1. freestanding 1T-HfS2 monolayer with one Na adatom: r²SCAN+rVV10 (remark: depends on the cell's size; not checked against measurements) binding energy of the free neutral atom to the sheet (positive if bound) 2.46 eV
2. Al/Sc-terminated Al3Sc(111) with one Al atom 2.5 Å below the surface replaced by Nb: rev-vdW-DF2 signed vertical distance of Nb above the clean slab's top atoms -2.47 Å, Nb displacement from the ideal lattice site 0.04 Å, Nb–Al NN distance 2.84 Å, Nb–Sc NN distance 2.87 Å, Bader charge on Nb -0.44 e, maximum host-atom displacement 0.10 Å
3. Pt(111)/Pca2_1-Hf0.5Zr0.5O2(111)/Pt(111) junction in short circuit, 6 cation planes thick, ordered alloy, fcc Pt strained to fit the film, abrupt single-domain model, polarization counted from cubic fluorite, polarized from bottom to top, with one O vacancy just above cation plane 1 from the bottom (by its place in the cubic fluorite), on a site that is fourfold in the bulk, one per 45 Å², neutral cell: r²SCAN+rVV10 (remark: not checked against measurements; an electrode reconstructed) energy of vacancy formation (uncorrected, O2 reservoir at 0 K) 3.72 eV, electron donation from the defect to the bottom electrode (BE) atoms by Bader partitioning 0.91, Bader electron transfer ΔN (defect → top-electrode atoms) -0.01
4. gas-phase ion-pair formation e⁻ + CH2FCN → CH2FC⁻ (as loosely held pieces) + N⁺ + e⁻, parent molecule: fluoroacetonitrile: r²SCAN-D4//ωB97X-D3(BJ) (remark: not checked against measurements) thermochemical threshold at 0 K 19.07 eV
5. Si-alloyed polar Pca2₁ HfO2 with Si on 6.25% of cation sites, ε = +1% (biaxial), (001) film, Hf30Si2O64 SQS supercell, uniform P reversal, oxygen moving across the cation planes via a Pbcm structure: GGA-PBEsol (remark: the same calculation in r2SCAN+rVV10 missed its lab check; the polar phase is strongly distorted; real films switch at far lower fields) intrinsic coercive field from the maximum slope of the switching path, forward 21.7 MV/cm, intrinsic E_c from the steepest slope of the path (backward) 22.5 MV/cm
6. antiperovskite La3PbC, r2SCAN-relaxed structure: r²SCAN+SOC average carrier speed at the Fermi level 4.44 ×10⁵ m/s
7. gaseous Nb(NtBu)H⁻, anion of: (tert-butylimido)hydridoniobium: ωB97M-V//ωB97X-D3(BJ) (remark: a ground state's spin is unsure) ground-state multiplicity 4
8. gas-phase ion-pair formation e⁻ + GaMe(NEt2) → GaMe⁺ + NEt2⁻ + e⁻: B2GP-PLYP-D3(BJ)//ωB97X-D3(BJ) (remark: not checked against measurements) thermochemical threshold at 0 K 8.70 eV
9. NiSi (space group Pnma, #62), MnP-type cell with c > a > b, compressive load parallel to [100], lateral and shear stresses relaxed: r²SCAN smallest nickel–nickel separation at maximum stress between atoms that were neighbours at zero strain 2.31 Å, largest separation of initially neighboring nickel atoms at the highest stress reached 2.91 Å, d_min(Ni–Si) at peak stress (neighbor pairs of the unstrained lattice) 2.26 Å, maximum Ni–Si bond length at peak stress (bonds as defined in the unstrained crystal) 2.38 Å, smallest silicon–silicon separation at maximum stress between atoms that were neighbours at zero strain 2.65 Å, largest separation of initially neighboring silicon atoms at the highest stress reached 2.65 Å
10. bare Cu(111), Hf(NO3)4 adsorbed on a full inhibitor layer of acetylacetone (enol) (bound by Hacac → C5H7O2* + ½ H2; 2.7 per nm²), 1.48 nm² cell: r²SCAN+rVV10 (remark: not checked against measurements; the inhibitors move aside, over an unknown barrier) adsorption energy for molecular (undissociated) adsorption, negative if favorable -1.87 eV
11. isolated Cu⁰–Xe⁰ atom pair, positive sign corresponds to δ+ on Xe, lowest electronic state obtained: scalar-relativistic r²SCAN electric dipole moment at an internuclear distance of 1.3 Å 2.65 D, electric dipole moment at an internuclear distance of 1.4 Å 2.75 D, electric dipole moment at an internuclear distance of 1.5 Å 2.85 D, electric dipole moment at an internuclear distance of 1.6 Å 2.95 D, electric dipole moment at an internuclear distance of 1.8 Å 3.12 D, electric dipole moment at an internuclear distance of 2 Å 3.18 D
12. incorporated water (one molecule, as H2O or two hydroxyls) in amorphous In-Ga-Zn-O with [In]:[Ga]:[Zn] = 1:1:4, charge 0, as two hydroxyls, with O bonded to Zn at 2.06 Å, Zn at 2.14 Å, In at 2.20 Å, and O bonded to Zn at 2.06 Å, In at 2.20 Å: r²SCAN (remark: a learned potential made the glass) highest defect-mode frequency in the harmonic, fixed-host approximation 3736 1/cm, average net Bader charge on that O -1.27 e
13. H substituting for O at the 180° domain wall on (010) in ferroelectric orthorhombic (Pca2_1) HfO2, tetragonal mode preserved across the wall, polar layers in registry, charge state +1, defect at (0.25, 0.25, 0.25) in the nonpolar parent cell, 4-fold coordinated O site, one defect per 53 Å² of wall: PBEsol on r²SCAN+rVV10 geometries (remark: not checked against measurements; uncorrected for its images' field, which can attract the wall) E_b to the domain wall (positive if attractive) 0.426 eV, absolute domain-to-domain energy difference of the defect 0.001 eV
14. Al3Ta (space group I4/mmm, #139), V_Al, D0₂₂ phase: RPBE (remark: the same calculation in r2SCAN missed its lab check on diffusion in compounds) defect formation energy (effective), E_f^eff, for the on-stoichiometry crystal at 300 °C 1.34 eV
15. gas-phase oxidative addition Ru(C2H5)Cp(CO) + SiH2Cl2 → RuH(SiHCl2)(C2H5)Cp(CO): ωB97M-V//ωB97X-D3(BJ) κ_Eckart (highest TS, 100 °C) 1, κ_Eckart (highest TS, 200 °C) 1, κ_Eckart (highest TS, 300 °C) 1, κ_Eckart (highest TS, 400 °C) 1
16. the reaction Ti(N(CH3)2)2(NH2)* → Ti(N(CH3)2)2(NH)* + H* on N/Ti-terminated TiN(100): harmonic transition-state theory on r²SCAN+rVV10//rev-vdW-DF2 (remark: the same calculation in rev-vdW-DF2 missed its lab check on barriers) base-10 logarithm of the forward reaction rate constant in s⁻¹ at 200 °C 4.1, base-10 logarithm of the forward reaction rate constant in s⁻¹ at 300 °C 5.6, base-10 logarithm of the forward reaction rate constant in s⁻¹ at 400 °C 6.7, log10 of the reverse rate constant in s⁻¹ at 300 °C, per site at unit coverages 5.2
17. Si on the Al site at the coincidence interface between Al3Sc(111) and Ti-terminated TiN(111), 1 solute per 0.87 nm², 1:4 surface unit cell match, twist angle 0°, TiN strain -3.4% and -3.4%: r²SCAN (remark: this method missed its lab check; an idealized interface, with no sites tried inside the TiN; the conductor would break within itself first) Δ(2γ_int) per solute atom in the Rice-Wang model, solute on the TiN fracture surface (negative = embrittling) 0.78 eV, change in work of separation per unit area, solute on the TiN fracture surface 0.14 J/m^2
18. free-standing (-111) slab of monoclinic (P21/c) HfO2 with 6 cation layers, 2 substitutional Dy (surface-layer Hf site) and 1 V_O per 44 Å² supercell, clean slab: one-shot HSE06 on r²SCAN+rVV10 orbitals and geometries (remark: not checked against measurements; the k-mesh can miss a band edge; 4f levels left out) ionisation potential of the dopant-side surface 6.51 eV, ionization potential on the side away from the dopants 7.60 eV, E_EA at the dopant-side face 1.47 eV, electron affinity of the far surface 2.56 eV, calculated VBM–CBM gap (counting any surface states) 5.04 eV
19. Al5Mo (space group R-3c, #167), random distribution of Mo on the Al sublattice, c = 6.2/100 per lattice site, or 8% relative to Al sites only: GGA-PBEsol N(E_F) 0.32 states/(eV atom)
20. one S atom filling a single Mo vacancy 1.5 Å beneath the Si-terminated (110) facet of Mo3Si, relaxed S position: off-site: RPBE on rescaled rev-vdW-DF2 geometries (remark: the same calculation in rev-vdW-DF2 missed its lab check on pure metals) substitution energy ΔE_sub (S reservoir: H2S gas minus H2, Mo reservoir: solid Mo) 0.97 eV, E_segr from a like site at 4.1 Å depth to this site (negative if exothermic) -1.21 eV
21. aqueous cleavage of the Si-O bond of Si(CH3)3-OSi(OH)3 (a cluster model of a silylated oxide or low-k film) by water (helped by NH4⁺), 3 additional explicit water molecules, 1 M etchant, direct pathway without adduct formation: r²SCAN-D4/SMD//B3LYP-D4 (remark: this method missed its lab check; the change with temperature is unreliable) common logarithm of the transition-state theory (TST) rate per bond per second in 1 molar etchant at 80 °C -7.1
22. the gas-phase reaction Ta(NtBu)(NEt2)3 + SiH4 → Ta(NtBu)H(NEt2)2 + SiH3(NEt2): transition-state theory on ωB97M(2)//ωB97M-V (remark: not checked against measurements; the saddle lies below the separated products) log10 of the effective first-order rate constant in s⁻¹ for 100 Pa of coreactant at 200 °C -5.4, log10 of the effective first-order rate constant in s⁻¹ for 100 Pa of coreactant at 300 °C -4.2, log10 of the effective first-order rate constant in s⁻¹ for 100 Pa of coreactant at 400 °C -3.4
23. Pd (space group Fm-3m), O migration by the interstitial mechanism, at the highest saddle for diffusion in three dimensions, O next to 3 Pd: r²SCAN (remark: run without spin, though r2SCAN would give the crystal moments) Bader charge on O -0.78 e, O Bader volume 7.9 Å³
24. phosphosilicate glass (P/Si molar ratio 0.125, simulated as Si32P4O74), reaction P-O + H2O → P-OH + H-O of one molecule with one P-O bond, for one 1.57 Å bond taken as typical, with O (linking 1 P and 1 Si at 132°) displaced from the attacked P (4-fold coordinated by O): r²SCAN+rVV10 (remark: the glass is a bond-switching model; the highest of 2 saddles; the H passes by way of another atom; a higher saddle may lie on the way) ZPE correction to the TS energy (relative to the gas-phase molecule and the empty glass) 0.01 eV
25. D024 TiPd3, r2SCAN-relaxed structure: HSE06 + Boltzmann transport with a constant relaxation time (remark: the same calculation in r2SCAN missed its lab check on Hall coefficients for a constant mean free path) ordinary low-field Hall coefficient R_H for B ∥ a at 295 K (negative for electrons) 20.0 ×10⁻¹⁰ m³/C, ordinary Hall coefficient R_0 in the low-field limit (T = 295 K, H ∥ c, negative for electrons) 38.8 ×10⁻¹⁰ m³/C, direction-averaged initial slope dρ_H/dB of the ordinary Hall resistivity at 295 K (negative if electron-like) 26.3 ×10⁻¹⁰ m³/C
26. hydroxylated m-ZrO2(-111) with 4.5 bridging OH/nm², reaction RuCp2 → Ru(C5H5)* + C5H5* (RuCp2 = bis(cyclopentadienyl)ruthenium), 1.33 nm² of surface per supercell: r²SCAN+rVV10 (remark: this method missed its lab check on barriers; the saddle may be that of another motion) energy barrier with respect to the adsorbed state 2.24 eV, apparent activation energy relative to the separated reactants 1.35 eV
27. monoclinic HfO2 (space group P2_1/c, #14), C_O, 4e site, 3 Hf + 1 O neighbors, mean distance 2.19 Å: HSE (remark: this charge state isn't settled) nearest-neighbour distance d_NN of C (neighbour: Hf), charge -1 2.08 Å, off-centre displacement of the C atom at charge -1 0.21 Å, nearest-neighbour distance d_NN of C (neighbour: Hf), charge -2 2.01 Å, off-centre displacement of the C atom at charge -2 0.23 Å
28. gas-phase ion-pair formation e⁻ + n-C6H14 → CH3CHCH2CH2CH2CH3⁺ + H⁻ + e⁻, parent molecule: hexane: ωB97M-V//ωB97X-D3(BJ) (remark: not checked against measurements) thermochemical threshold at 0 K 10.29 eV
29. Σ3 (111)[1-10] symmetric tilt grain boundary in diamond-cubic Si: r²SCAN (remark: from thin grains and few k-points, so it can be tenths of an eV off) highest occupied level relative to the bulk VBM 0.05 eV, lowest unoccupied level relative to the bulk conduction band minimum 0.19 eV
30. vacuum-separated Hf0.5Zr0.5O2 (101) slab containing 8 cation planes and constructed from the non-centrosymmetric orthorhombic structure (space group Pca2_1), c as the polar axis, Hf layers alternating with Zr layers, each surface carrying 1 adsorbed H2O per 37 Å²: r²SCAN+rVV10 (remark: not checked against measurements; it may have no barrier to the lower form; sensitive to the arrangement of H; only metastable; the k-mesh can miss a band edge) ionisation energy of the positively polarised face 5.26 eV, ionisation potential at the negatively polarised face 7.16 eV, EA (positive polar face) 1.90 eV, P− surface electron affinity 3.80 eV, calculated VBM–CBM gap (counting any surface states) 3.35 eV
31. gaseous Mo(NMe2)3, name: tris(dimethylamido)molybdenum: ωB97M-V without VV10//ωB97X-D3(BJ) (remark: not checked against measurements) average static electronic dipole polarizability 23.4 Å³
32. a C dangling bond (backed by three Si) near the interface of SiO2 on the polar faces of 4H-SiC, 0.8 Å into the 4H-SiC from interface 2, the C face, (000-1), of 4H-SiC against SiO2, total charge -1, reaction: C-H + H in a bond of the channel → bare C + H2: HISS (remark: one path at one site in one model; the bonds that change differ from those named; an end point may not be fully relaxed; more than one step, with one saddle converged; the same calculation in HSE06 missed its lab check) energy of the transition state relative to the neutral dangling bond alone, H2 in the gas and an electron at the conduction edge of 4H-SiC 1.61 eV